Calculated properties

half-Heusler AlLiSi, (311) slab, half a layer of Si termination above Al, from the bulk band edges by DFT-r2SCAN → ionization potential 4.2 eV
CuAl2-type Fe2B, vacancy-mediated iron self-diffusion, path: the easiest by r2SCAN on a learned potential's paths → migration barrier 1.25 eV